Compound; Symmetry; Theory; net magnetization [μB/atom]
CoAgAl2; P4/mmm; DFT-PBEsol; 0.1